Calculated properties

With GGA-PBEsol, we obtain for cubic YLaPdCu (space group F-43m) a lowest Γ-point phonon frequency excluding acoustic modes (imaginary reported as negative) of 53.13 cm⁻¹.
Calculations on tetragonal ZrTa2W3 (space group P4/mmm) with GGA-PBEsol yield a lowest Γ-point phonon frequency excluding acoustic modes (imaginary reported as negative) of 64.27 cm⁻¹, a basal-plane ρe-ph at 300 K of 10.38 micro-ohm cm, a phonon-limited resistivity along the c axis at 300 K of 21.23 micro-ohm cm, an electron-phonon coupling constant λ of 0.597 and a conduction-electron mean free path at 300 K of 5.865 nm.
With GGA-PBEsol, we obtain for trigonal Al3P2As (space group P3m1) (+1.5% uniaxial strain along [1-100]) a lowest Γ-point phonon frequency excluding acoustic modes (imaginary reported as negative) of 74.35 cm⁻¹, a κl,avg (300 K) of 44.28 W/(m·K), a phonon thermal conductivity perpendicular to the c-axis at 300 K of 50.34 W/(m·K), a κL,c(300 K) of 32.15 W/(m·K) and an isotopically pure lattice thermal conductivity κ_pure at 300 K, averaged over x, y and z of 44.28 W/(m·K).
Calculations on orthorhombic WMoIrCo (space group Pmmm) (+2.4% biaxial strain in the (001) plane) with optPBE-vdW yield a lowest Γ-point phonon frequency excluding acoustic modes (imaginary reported as negative) of 103.2 cm⁻¹.
With GGA-PBEsol, we obtain for monoclinic CaZnF5 (space group C2/c) a lowest Γ-point phonon frequency excluding acoustic modes (imaginary reported as negative) of 34.49 cm⁻¹.
With SevenNet-l3i5 (machine-learned potential), we obtain for Mg3HgTe4 (space group Pm) a lowest Γ-point phonon frequency excluding acoustic modes (imaginary reported as negative) of 19.92 cm⁻¹.
Calculations on tetragonal CuIn4AlS8 (space group P-42m) with HISS+SOC yield a lowest Γ-point phonon frequency excluding acoustic modes (imaginary reported as negative) of 55.17 cm⁻¹.
Calculations on LaPbSbO6 (space group P312) (at 10 GPa) with GGA-PBEsol yield a lowest Γ-point phonon frequency excluding acoustic modes (imaginary reported as negative) of 49.97 cm⁻¹, a mean clamped-ion dielectric constant of 4.440, a static refractive index n(0) averaged over directions of 2.107 and an optical birefringence (extraordinary minus ordinary) of -0.146.
Calculations on Cs2HfI6 (space group Fm-3m) with HISS yield a lowest Γ-point phonon frequency excluding acoustic modes (imaginary reported as negative) of 11.93 cm⁻¹.
Calculations on Mo4Pt3Ag (space group Cmm2) with GGA-PBEsol yield a lowest Γ-point phonon frequency excluding acoustic modes (imaginary reported as negative) of 90.69 cm⁻¹, an electron-phonon coupling constant λ of 0.402 and a conduction-electron mean free path at 300 K of 5.018 nm.
With GGA-PBEsol, we obtain for tetragonal YLuO2H2 (space group P-4m2) (on the lattice of LaYO2H2) a lowest Γ-point phonon frequency excluding acoustic modes (imaginary reported as negative) of 64.56 cm⁻¹, a mean clamped-ion dielectric constant of 4.900, a static refractive index n(0) averaged over directions of 2.214 and an optical birefringence (extraordinary minus ordinary) of 0.014.
Calculations on monoclinic Pt2CuAl5 (space group Pm) with MACE-MPA-0 (machine-learned potential) (remark: doubtful: it relaxed to a cell whose proportions differ from the given one's by over 8%) yield a lowest Γ-point phonon frequency excluding acoustic modes (imaginary reported as negative) of 58.54 cm⁻¹.